First-principles data

tetragonal Ti₄Ni₄Ge₇ [I4/mmm]
functional: r2SCAN
mean Bader basin volume (Ti): 10.9 Å³
mean Bader basin volume (Ni): 11.8 Å³
mean Bader basin volume (Ge): 17.0 Å³

monoclinic Fe₂VSe₄ [C2/m]
functional: r2SCAN
mean Bader basin volume (Fe): 11.6 Å³
mean Bader basin volume (V): 10.7 Å³
mean Bader basin volume (Se): 27.5 Å³

tetragonal Ba₄BiP₂ [I-42d]
functional: r²SCAN+rVV10
mean Bader basin volume (Ba): 29.2 Å³
mean Bader basin volume (Bi): 51.8 Å³
mean Bader basin volume (P): 41.5 Å³

Nb₆Fe₇ μ phase
functional: r2SCAN
mean Bader basin volume (Nb): 15.7 Å³
mean Bader basin volume (Fe): 13.4 Å³

monoclinic PdHBr₄ [C2/c]
functional: r²SCAN+rVV10
mean Bader basin volume (Pd): 15.3 Å³
mean Bader basin volume (H): 3.8 Å³
mean Bader basin volume (Br): 33.1 Å³

orthorhombic ordered YSn₀.₅Si₀.₅ [Amm2]
functional: r2SCAN
mean Bader basin volume (Y): 17.5 Å³
mean Bader basin volume (Sn): 33.4 Å³
mean Bader basin volume (Si): 30.3 Å³

orthorhombic Sr₂InTiS₅ [Cmc2₁]
functional: r2SCAN
mean Bader basin volume (Sr): 18.7 Å³
mean Bader basin volume (In): 17.1 Å³
mean Bader basin volume (Ti): 10.8 Å³
mean Bader basin volume (S): 28.8 Å³

AgZn7Ga4 [P-3m1]
functional: r2SCAN
mean Bader basin volume (Ag): 17.7 Å³
mean Bader basin volume (Zn): 14.8 Å³
mean Bader basin volume (Ga): 16.7 Å³

trigonal Tl₃Mg₂NiF₉ [P-3m1]
functional: r²SCAN+U
mean Bader basin volume (Tl): 23.3 Å³
mean Bader basin volume (Mg): 4.7 Å³
mean Bader basin volume (Ni): 8.8 Å³
mean Bader basin volume (F): 12.9 Å³

monoclinic Ba₂InTaS₆ [P2₁/c]
functional: r²SCAN+rVV10
mean Bader basin volume (Ba): 25.6 Å³
mean Bader basin volume (In): 14.7 Å³
mean Bader basin volume (Ta): 12.0 Å³
mean Bader basin volume (S): 27.3 Å³

cubic TiPdAgIn [F-43m]
functional: r2SCAN
mean Bader basin volume (Ti): 11.1 Å³
mean Bader basin volume (Pd): 20.7 Å³
mean Bader basin volume (Ag): 19.0 Å³
mean Bader basin volume (In): 17.6 Å³

monoclinic Cu₂Au₁₂Zn₅ [C2/m]
functional: r2SCAN
mean Bader basin volume (Cu): 12.4 Å³
mean Bader basin volume (Au): 19.4 Å³
mean Bader basin volume (Zn): 11.7 Å³

trigonal Rh₂VO₆ [P321]
functional: r2SCAN
mean Bader basin volume (Rh): 11.0 Å³
mean Bader basin volume (V): 6.2 Å³
mean Bader basin volume (O): 10.3 Å³

Sr2InGa2 [P4/mbm]
functional: r2SCAN
mean Bader basin volume (Sr): 21.4 Å³
mean Bader basin volume (In): 37.6 Å³
mean Bader basin volume (Ga): 30.5 Å³

Gd4MgIr [F-43m]
functional: r2SCAN
mean Bader basin volume (Gd): 26.0 Å³
mean Bader basin volume (Mg): 28.5 Å³
mean Bader basin volume (Ir): 34.1 Å³

CaNiIrGa2 [I-4m2]
functional: r2SCAN
mean Bader basin volume (Ca): 13.4 Å³
mean Bader basin volume (Ni): 15.1 Å³
mean Bader basin volume (Ir): 23.8 Å³
mean Bader basin volume (Ga): 17.1 Å³

triclinic C₈H₁₂N₂O₃ [P-1]
functional: r²SCAN+rVV10
mean Bader basin volume (C): 9.1 Å³
mean Bader basin volume (H): 5.0 Å³
mean Bader basin volume (O): 17.4 Å³
mean Bader basin volume (N): 11.3 Å³

Y2Ni2Rh5Zn [P4/mbm]
functional: r2SCAN
mean Bader basin volume (Y): 13.5 Å³
mean Bader basin volume (Ni): 11.8 Å³
mean Bader basin volume (Rh): 18.3 Å³
mean Bader basin volume (Zn): 13.6 Å³

monoclinic ordered Cs₀.₅Rb₀.₅SbSe₂ [C2]
functional: r²SCAN+rVV10
mean Bader basin volume (Cs): 39.1 Å³
mean Bader basin volume (Rb): 31.0 Å³
mean Bader basin volume (Sb): 32.3 Å³
mean Bader basin volume (Se): 40.4 Å³

orthorhombic La₂Ir₂Ga [Immm]
functional: r2SCAN
mean Bader basin volume (La): 21.4 Å³
mean Bader basin volume (Ir): 25.2 Å³
mean Bader basin volume (Ga): 17.8 Å³

tetragonal K₃VO₄ [I-42m]
functional: r2SCAN
mean Bader basin volume (K): 22.2 Å³
mean Bader basin volume (V): 7.9 Å³
mean Bader basin volume (O): 20.8 Å³

orthorhombic ordered AgTa₀.₅Nb₀.₅O₃ [P2₁2₁2]
functional: r2SCAN
mean Bader basin volume (Ag): 16.5 Å³
mean Bader basin volume (Ta): 9.0 Å³
mean Bader basin volume (Nb): 8.9 Å³
mean Bader basin volume (O): 11.8 Å³

YRhCuSi2 [I-4m2]
functional: r2SCAN
mean Bader basin volume (Y): 14.7 Å³
mean Bader basin volume (Rh): 19.8 Å³
mean Bader basin volume (Cu): 13.5 Å³
mean Bader basin volume (Si): 16.0 Å³

tetragonal Y₂Rh₅B₂Sb [P4/mbm]
functional: r2SCAN
mean Bader basin volume (Y): 13.2 Å³
mean Bader basin volume (Rh): 17.2 Å³
mean Bader basin volume (B): 8.5 Å³
mean Bader basin volume (Sb): 19.3 Å³